LDA run on CoIn2 (space group I4/mcm, #140), (101) slab, 4.2 Å film finished: valence band maximum below the vacuum level = 4.37 eV